According to self-consistent phonons (a learned potential corrected by r2SCAN, on DFT's structure as the potential relaxed it when warm), Ca2AgN (space group Cmcm, orthorhombic) (temperature: 300) has a static frequency of the softest supercell mode at 300 K from SCPH with an r2SCAN-corrected MLIP of 18 1/cm, a static ω of the softest cell-doubling phonon (T = 300 K, SCPH, r²SCAN-corrected ML potential) of 18 1/cm, a static frequency of the lowest-lying zone-centre optic mode at 300 K by SCPH with an interatomic potential corrected to the r2SCAN level of 52 1/cm, a SCPH anharmonicity parameter σ at T = 300 K with quantum nuclear motion, using an interatomic potential corrected to the r2SCAN level of 0.26, a SCPH volume V at T = 300 K with an interatomic potential corrected to the r2SCAN level of 20.49 Å3/atom and a vibrational free energy at 300 K from SCPH with an r2SCAN-corrected potential of -14.2 meV/atom. According to self-consistent phonons (a learned potential corrected by r2SCAN, on DFT's structure as the potential relaxed it when warm), SrPbLa2Ni2Ru2O12 (space group R3, rhombohedral) (temperature: 300) has a static frequency of the softest supercell mode at 300 K from SCPH with an r2SCAN-corrected MLIP of 47 1/cm, a static ω of the softest cell-doubling phonon (T = 300 K, SCPH, r²SCAN-corrected ML potential) of 47 1/cm, a static frequency of the lowest-lying zone-centre optic mode at 300 K by SCPH with an interatomic potential corrected to the r2SCAN level of 59 1/cm, a static frequency of the lowest zone-center optical phonon, if polar, at 300 K (SCPH, r2SCAN-corrected potential) of 59 1/cm, a SCPH anharmonicity parameter σ at T = 300 K with quantum nuclear motion, using an interatomic potential corrected to the r2SCAN level of 0.23 and a SCPH volume V at T = 300 K with an interatomic potential corrected to the r2SCAN level of 12.27 Å3/atom. According to self-consistent phonons (a learned potential corrected by r2SCAN+rVV10, on DFT's structure as the potential relaxed it when warm), Mg8CuAg7Sb8 (space group C2, monoclinic) (temperature: 300) has a static frequency of the softest supercell mode at 300 K from SCPH with an r2SCAN-corrected MLIP of 22 1/cm, a static ω of the softest cell-doubling phonon (T = 300 K, SCPH, r²SCAN-corrected ML potential) of 22 1/cm, a static frequency of the lowest-lying zone-centre optic mode at 300 K by SCPH with an interatomic potential corrected to the r2SCAN level of 22 1/cm, a static frequency of the lowest zone-center optical phonon, if polar, at 300 K (SCPH, r2SCAN-corrected potential) of 22 1/cm, a SCPH anharmonicity parameter σ at T = 300 K with quantum nuclear motion, using an interatomic potential corrected to the r2SCAN level of 0.31 and a SCPH volume V at T = 300 K with an interatomic potential corrected to the r2SCAN level of 22.13 Å3/atom. At the self-consistent phonons (a learned potential corrected by r2SCAN+rVV10, on DFT's structure as the potential relaxed it when warm) level, TlSe-type thallium indium diselenide (temperature: 300) shows a static frequency of the softest supercell mode at 300 K from SCPH with an r2SCAN-corrected MLIP of 15 1/cm, a static ω of the softest cell-doubling phonon (T = 300 K, SCPH, r²SCAN-corrected ML potential) of 16 1/cm, a static frequency of the lowest-lying zone-centre optic mode at 300 K by SCPH with an interatomic potential corrected to the r2SCAN level of 23 1/cm, a static frequency of the lowest zone-center optical phonon, if polar, at 300 K (SCPH, r2SCAN-corrected potential) of 23 1/cm, a SCPH anharmonicity parameter σ at T = 300 K with an interatomic potential corrected to the r2SCAN+rVV10 level of 0.25 and a vibrational free energy at 300 K from SCPH with an r2SCAN-corrected potential of -69.2 meV/atom.